DFT results

Task: estimate the r²SCAN result for an extra He atom in amorphous Ti37Al27C36 (mean over cells) (remark: not checked against measurements; a cell of the glass isn't fully settled; the settled glass's own saddles weren't calculated, which makes the barrier unsure; a learned potential made the glass).
Answer: zero-point correction to the activation energy of permeation (from He gas) 0.07 eV

Task: estimate the r²SCAN result for an extra Cl atom in amorphous W64B20N16 (mean over cells) (remark: not checked against measurements; an unconverged hop may be higher; leaves out a cell with no converged saddle; a learned potential made the glass).
Answer: zero-point correction to the activation energy of permeation (from Cl2 gas) 0.04 eV

Q: What does r²SCAN give for one fluorine atom introduced into the amorphous W36Si14N50 structure (mean over cells) (remark: not checked against measurements; a cell of the glass isn't fully settled; the settled glass's own saddles weren't calculated, which makes the barrier unsure; an unconverged hop may be higher; a learned potential made the glass)?
A: The zero-point correction to the activation energy of permeation (from F2 gas) is 0.03 eV.